Calculated properties

Sn(NMe2)4 adsorbed on bare Ta(110), coverage 0.81 per nm², reacted: split into SnC6H18N3 (on Ta), C2H4N (on Ta) and 2 × H (on Ta), 1 Sn-N and 2 C-H bonds opened / r2SCAN+rVV10 / shortest bond from adsorbate Sn to surface Ta: 2.86 Å / shortest bond from adsorbate N to surface Ta: 2.17 Å / shortest bond from adsorbate C to surface Ta: 2.22 Å / shortest bond from adsorbate H to surface Ta: 1.92 Å